Compound, Case, Theory, Remark, CBM weight on layer 5 from the bottom [%], CBM weight on layer 6 from the bottom [%]
a 6-layer stack of WSe2 in AbA BcB CaC AbA CaC AbA stacking, "sites lettered from the bottom, anions in capitals", r2SCAN+rVV10, not checked against measurements, 7, 2
a 6-layer stack of WS2 in AbA CaC AbA CaC AbA BcB stacking, "sites lettered from the bottom, anions in capitals", rev-vdW-DF2 with spin-orbit coupling, not checked against measurements, 13, 3